Computed values

We ran rev-vdW-DF2 on SiCl4 on an otherwise clean W(110) surface (molecularly adsorbed at 0.88 per nm²) (remark: at best metastable, as a reacted form is lower in r2SCAN+rVV10) and found that its shortest Cl_ads–W_surf bond distance is 2.77 Å.
We ran rev-vdW-DF2 on SiCl4 on the clean WC(0001) surface, W-terminated (molecularly adsorbed at 1.14 per nm²) (remark: at best metastable, as a reacted form is lower in r2SCAN+rVV10) and found that its shortest Cl_ads–W_surf bond distance is 2.68 Å.
We ran r2SCAN+rVV10 on the SiCl4 molecule adsorbed on the bare (001) facet of W2N in the tetragonal β-Mo2N structure (molecularly adsorbed at 0.68 per nm²) (remark: the surface is metastable, as it has a lower form; at best metastable, as a reacted form is lower in r2SCAN+rVV10; a bond of the surface opens) and found that its shortest Cl_ads–W_surf bond distance is 2.49 Å, its shortest Si_ads–N_surf bond distance is 1.70 Å and its largest Δr(Si–Cl) upon adsorption is 0.299 Å.